low-density a-InGaZnO₄ (ρ = 5.24 g/cm³), O atom (of those within 4 Å) whose 1s level changes most at an O vacancy holding one H (charge +1) by r²SCAN ΔSCF (remark: not checked against measurements; a learned potential made the glass; some sites aren't minima in HSE06; some sites include a lasting rearrangement of the glass) => O 1s ΔBE spread (1σ over 24 sites) 0.51 eV